We ran optB88-vdW on Nb2Ti2CN3 (space group #47) (-0.5% [010] uniaxial strain) and found that its density of states N(E) averaged over approximately EF ± 0.2 eV is 0.405 states/eV per atom.
We ran WC on tungsten vanadium nitride (WVN2) (space group #123) (remark: doubtful) and found that its density of states N(E) averaged over approximately EF ± 0.2 eV is 0.710 states/eV per atom and its ⟨vF⟩ is 4.630 10⁵ m/s.